Computed values

[r²SCAN+U+rVV10] MnCl2 (space group P-3m1): volume = 22.8 Å³/atom
[r²SCAN+rVV10] Ag6CaCl8 (space group P-3): volume = 22.5 Å³/atom
[r²SCAN] CuMn4S8 (space group F-43m): volume = 17.9 Å³/atom
[r²SCAN] Nb5Sc (space group Cmmm): volume = 18.7 Å³/atom
[r²SCAN] Mn12Sc2Si7 (space group P-6): volume = 14.1 Å³/atom
[r²SCAN] Pd3Pt2Sn2 (space group C2/m): volume = 16.7 Å³/atom
[r²SCAN+rVV10] Fr2GdAgCl6 (space group Fm-3m): volume = 30.8 Å³/atom
[r²SCAN+rVV10] CaMnTe2 (space group P-3m1): volume = 28.2 Å³/atom
[r²SCAN] Ag2Au4Ga (space group Cmmm): volume = 18.3 Å³/atom
[r²SCAN] Nb5Mn4P4 (space group I4/m): volume = 13.8 Å³/atom
[r²SCAN] O7P2Yb2 (space group C2/m): volume = 13.3 Å³/atom
[r²SCAN+U] F7NaNi2Tl2 (space group I4/mmm): volume = 14.6 Å³/atom